First-principles data

## wurtzite AlN
LDA results
electron effective mass m*: 0.32 m_e

## As1 Mg1 Na1 (space group P4/nmm, #129)
LDA results
electron effective mass m*: 0.11 m_e